First-principles data

CoCuAl(110) (F-43m), 5.8 Å film / LDA / WF 4.89 eV
Ti, (0001) film, about 12 Å thick, with Nb for the outermost Ti / PBEsol / WF 4.86 eV
titanium monosilicide(100) (Cmmm), 10.8 Å film / PBE / WF 3.85 eV
HfZrN2Cl2, Se_{Cl} defect (next to 3 Hf and 3 N) in a sheet, 1 in 8 / PBEsol (remark: doubtful) / WF 6.27 eV